First-principles data

- the fifth intermediate in the aqueous cleavage of the Si-N bond of Si(NH2)3-NHSiH3 (a cluster model of silicon nitride) by HF with H3PO4, 3 further explicit waters, etchant at 1 mol/L, its parts already together, associative path; at this point: adduct: ωB97M-V/SMD//B3LYP-D4 WBI(Si–N_leaving) 0.48, IAO partial charge of the central Si 1.78 e, partial charge on the leaving nitrogen from intrinsic atomic orbital analysis -0.94 e
- NH2/NH-terminated β-Si3N4(0001) (6.0 NH2 nm⁻², 6.0 NH nm⁻²), band of the N-H stretch of hydrogen-bonded NH bonded to two Si (one mode per cell) at the reacting site after the step N-H* + SiMe3Cl → N-SiMe3* + HCl, 1.5 nm² supercell: DFT (PBEsol) (remark: not checked against measurements; the product may have lower forms; rough, from few k-points) in-plane IR intensity per cell (x + y) 1200 km/mol
- gaseous BS⁺, triplet, cation of: boron monosulfide: ωB97X-D3(BJ) Hirshfeld partial charge on boron 0.55 e, Hirshfeld partial charge on sulfur 0.45 e, Hirshfeld spin population on the B atom 1.07, Hirshfeld spin population on the S atom 0.93
- C1 Si1 [F-43m], 30° partial dislocation of Shockley type, Burgers vector 1/6⟨112⟩, line along ⟨110⟩, glide plane (111), core structure: shuffle set, without the glide set's core column, dipole array with cores 14 Å apart: DFT (r2SCAN) (remark: not checked against measurements; the cell has little or no gap, so it may not be converged) minimum bond angle at the C core 99 deg, widest bond angle at the carbon core 121 deg